First-principles data

- Ba6Al4(B6O13)(B6O14)(BO3)2 (space group P-1): PBE0 lattice constant a 7.038 angstrom, unit cell dimension b 13.971 angstrom, cell length c 14.739 angstrom, interaxial angle alpha 86.81 degrees, angle between the a and c axes 88.98 degrees, γ 83.85 degrees
- YMnO3 (space group P63cm): vdW-DF2 lattice constant a 6.244 angstrom, cell length c 11.692 angstrom; vs experiment: a = 6.125, c = 11.41 Å (hexagonal, LuMnO3 type, 298 K, cooled from 1100 °C, X-ray diffraction)